r2SCAN run on aluminum nitride (AlN), substitutional iron impurity at the aluminum site (Fe_{Al}), q = +1, 4 unpaired spins (remark: sensitive to a small gap between the defect's levels) finished: bond-stretching force constant k between Fe and its nearest N neighbor = 8.7 eV/Å², radial force constant kr between Fe and each of the 2nd to 4th closest neighbouring N atoms = 8.8 eV/Å²